Simulation summary

r²SCAN+rVV10 gives Nb2CSb2 (space group R-3m, #166) an ε″ (interband, 0.5 eV) of 29, an ε″ (interband, 0.75 eV) of 44, an ε″ (interband, 1 eV) of 35, an ε″ (interband, 1.25 eV) of 20, an ε″ (interband, 1.5 eV) of 19 and an ε″ (interband, 2 eV) of 23.

r2SCAN meta-GGA gives Hf2Pd9Sn (space group P4/mmm) an ε″ (interband, 0.5 eV) of 9.3, an ε″ (interband, 0.75 eV) of 15, an ε″ (interband, 1 eV) of 35, an ε″ (interband, 1.25 eV) of 29, an ε″ (interband, 1.5 eV) of 35 and an ε″ (interband, 2 eV) of 31.

r2SCAN meta-GGA predicts that HfRhPdPt (space group Pmmm, #47) has an ε″ (interband, 0.5 eV) of 22, an ε″ (interband, 0.75 eV) of 27, an ε″ (interband, 1 eV) of 22, an ε″ (interband, 1.25 eV) of 18, an ε″ (interband, 1.5 eV) of 15 and an ε″ (interband, 2 eV) of 23.

r2SCAN meta-GGA gives Mg6AuIn (space group P4/mmm, #123) an ε″ (interband, 3 eV) of 6.3 and an ε″ (interband, 5 eV) of 1.6.

r²SCAN+rVV10 gives AgBi2 (space group C2/m, #12) an ε″ (interband, 0.5 eV) of 33, an ε″ (interband, 0.75 eV) of 32, an ε″ (interband, 1 eV) of 29, an ε″ (interband, 1.25 eV) of 27, an ε″ (interband, 1.5 eV) of 27 and an ε″ (interband, 2 eV) of 17.

r2SCAN meta-GGA gives CaPd10P3 (space group Fm-3m) an ε″ (interband, 0.5 eV) of 104, an ε″ (interband, 0.75 eV) of 44, an ε″ (interband, 1 eV) of 34, an ε″ (interband, 1.25 eV) of 31, an ε″ (interband, 1.5 eV) of 28 and an ε″ (interband, 2 eV) of 17.

r2SCAN meta-GGA gives YIn (space group Pnma, #62) an ε″ (interband, 3 eV) of 12 and an ε″ (interband, 5 eV) of 6.1.

r2SCAN meta-GGA predicts that ErCu2Si2 (space group I4/mmm, #139) has an ε″ (interband, 0.5 eV) of 27, an ε″ (interband, 0.75 eV) of 24, an ε″ (interband, 1 eV) of 19, an ε″ (interband, 1.25 eV) of 16, an ε″ (interband, 1.5 eV) of 21 and an ε″ (interband, 2 eV) of 19.